{"formula": "vacancy on the C site near the SiO2-on-4H-SiC(1-100) interface", "case": "5.6 Å into the 4H-SiC from interface 2, at a site bonded to 4 Si", "xc": "HISS", "remark": "one site in one model; the same calculation in HSE06 missed its lab check", "Hubbard U of the defect level, U_eff, with q = +1 as the middle charge state [eV]": 0.18, "Hubbard U of the defect level, U_eff, with q = 0 as the middle charge state [eV]": 0.93, "Hubbard U of the defect level, U_eff, with q = -1 as the middle charge state [eV]": 0.20}
{"formula": "H interstitial in amorphous Sn-Zn-O (Sn:Zn = 1:1)", "case": "Fermi level at the conduction band minimum, against ½H2", "xc": "HISS", "remark": "a learned potential made the glass; not checked against measurements; some of its traps are shallow in r2SCAN, and may ionise in a larger cell", "std. dev. of formation energy over sites, q = -1 [eV]": 0.55}
{"formula": "clean TiN(100)", "case": "Ge atom (bonded to 4 Cl) of intact adsorbed GeCl4, coverage 0.86 per nm²", "xc": "PBEsol ΔSCF on r²SCAN+rVV10 geometries", "remark": "its lab check passed, but had no case like this; partly dissociated, with a bond stretched by over 18%; a 3p hole stands in for the 3d one", "Ge 3d5/2 binding energy (referenced to the Fermi level, calibrated to one measured line) [eV]": 30.74}
{"formula": "amorphous 1:2:1 indium-gallium-zinc oxide", "case": "Zn atom (bonded to 4 O; 3.12 Å from the defect) at an O vacancy with one H 3.9 Å away (charge -1; as H on metal; the missing O was bonded to 1 In and 2 Ga; the metals nearest to the vacant site are In at 1.4 Å, Ga at 1.7 Å, Zn at 2.2 Å, Ga at 2.8 Å and Zn at 3.6 Å)", "xc": "DFT (r2SCAN)", "remark": "such values missed their lab check; a learned potential made the glass; metals trap two of the electrons, and in HSE06 such forms are almost never as stable as charge +1", "nuclear quadrupole coupling constant C_Q of ⁶⁷Zn [MHz]": 13.5, "asymmetry parameter η of the electric field gradient tensor": 0.58}
{"formula": "amorphous gallium zinc oxide with an atomic Ga:Zn ratio of 1:5", "case": "Zn atom (bonded to 4 O at 1.93 to 2.01 Å), defect-free, quenched sample 6", "xc": "DFT (r2SCAN)", "remark": "such values missed their lab check; a learned potential made the glass", "nuclear quadrupole coupling constant C_Q of ⁶⁷Zn [MHz]": -13.0, "asymmetry parameter η of the electric field gradient tensor": 0.55}
{"formula": "monoclinic HfO2", "case": "calcium at the hafnium position adjacent to a hydrogen interstitial defect, net spin 1 μB at charge 0 and 0 μB at charge -1", "xc": "DD-r²SCAN", "remark": "one charge is never the lowest (negative U); the host also self-traps holes; such values missed their lab check", "vertical hole photoionization energy of the defect in charge state 0 [eV]": 2.70}
{"formula": "substitutional C on an O site with added H near the amorphous Al2O3/amorphous InGaZn4O7 interface", "case": "6.6 Å into the amorphous InGaZn4O7 from interface 1", "xc": "hybrid DFT (HSE06)", "remark": "one site in one model; a metastable level; includes a wider rearrangement of the stack; this method missed its lab check", "thermodynamic charge-state transition energy (+4/+3) measured from the valence band top of amorphous InGaZn4O7 [eV]": 1.19}
{"formula": "B-Nb2O5", "sg": "C2/c", "case": "gold at the niobium position", "xc": "G0W0@r²SCAN + r²SCAN relaxation energies", "remark": "spin-orbit coupling matters here, and is left out; less sure for a partly filled d or f shell; a charge may not be stable; the host's gap is unsure; not converged with the cell's size; not checked against measurements", "(2-/3-) defect level above the top of the valence band [eV]": 3.03, "(3-/4-) defect level above the top of the valence band [eV]": 3.03}
{"formula": "Al-site Ta at the Σ11 (113) symmetric grain boundary ([1-10] tilt axis) of L12-type Al3Sc", "case": "substituting for Al 2.6 Å from the boundary plane, one solute atom per 1.11 nm²", "xc": "DFT (r2SCAN)", "remark": "not checked against measurements", "E_seg vs. substitutional solute in bulk Al3Sc (E_seg < 0: segregation favored) [eV]": -0.10}
{"formula": "rhombohedral BaTiO3", "sg": "R3m", "case": "La on Ba's site, with the pure elements as reservoirs", "xc": "hybrid DFT (HSE06)", "remark": "not converged with the cell's size; a hybrid suits this metal reservoir poorly; not checked against measurements", "energy of formation for net charge 0 with the electron chemical potential at the VBM [eV]": -0.86}
{"formula": "one P atom on free-standing pristine monolayer 1H-MoS2", "xc": "rev-vdW-DF2 on r²SCAN+rVV10 geometries", "remark": "r2SCAN+rVV10 missed the one such barrier measured; partly strain, at r2SCAN+rVV10's lattice constant", "saddle-point energy for passage through the sheet relative to the isolated atom [eV]": 2.07}
{"formula": "NH3 adsorbed on the mixed aluminum/nickel-terminated (110) face of NiAl already covered with 6.4 NH species per square nanometer", "case": "0.94 nm² cell", "xc": "rev-vdW-DF2", "remark": "the surface itself rearranges", "shortest N–Al bond length between adsorbate and surface [Å]": 2.10, "intramolecular N–H bond length of the adsorbed species [Å]": 1.03}
{"formula": "Ru", "sg": "P63/mmc", "case": "random distribution of Ni on the Ru sublattice, 3.1 per 100 lattice sites", "xc": "DFT-PBEsol", "typical dNN(Ni–Ni) [Å]": 3.70, "typical nearest-neighbor distance from Ni to Ru [Å]": 2.60, "typical dNN(Ru–Ru) [Å]": 2.61}
{"formula": "aqueous reaction of H3PO4 with Si(OH)3–NHSi(NH2)3 (a molecular model of silicon nitride) to cleave the Si–N linkage", "case": "3 further explicit waters, etchant at 1 mol/L, an alternative to the lowest path found, associative path", "xc": "ωB97M-V/C-PCM//B3LYP-D4", "remark": "this method missed its lab check; ωB97M-V's Si-N barriers are far below those from measured etch rates", "Gibbs free energy of activation ΔG‡ at 25 °C for the greatest climb from the reactants or any previously reached minimum [kJ mol⁻¹]": 67.8}
{"formula": "Si0.5Ge0.5(100)-(2×1), with one Cl on each dimer atom", "case": "surface Cl atom (bonded to Mg of the adsorbate; 0.5 Å above the adsorbate-free surface's top heavy atom) beside reacted MgCp2 (turned into C10H10ClMg (with Cl from the slab, on Cl and Si)), coverage 0.82 per nm²", "xc": "PBEsol ΔSCF on r²SCAN+rVV10 geometries", "remark": "its lab check passed, but had no case like this; one random arrangement of the alloy; other products may be lower", "EB(Cl 2p3/2) (adsorbate-free surface E_vac = 0, calibrated to one experimental line) [eV]": 203.17}
{"formula": "α-cristobalite SiO2(101) surface with 4.9 single silanol groups per nm²", "case": "band of the O-H stretch of weakly hydrogen-bonded OH bonded to Si (the lower in wavenumber of 2 such; one mode per cell) at the reacting site after the step La-O-H* + HfCl4 → La-O-HfCl3* + HCl (earlier: LaCp3 binds at O-H and loses Cp as CpH, then H2O replaces the grafted group's Cp with OH, releasing CpH (twice)), 1.6 nm² cell", "xc": "rev-vdW-DF2", "remark": "not checked against measurements; the product may have lower forms", "infrared band strength per cell for out-of-plane polarisation [km/mol]": 100}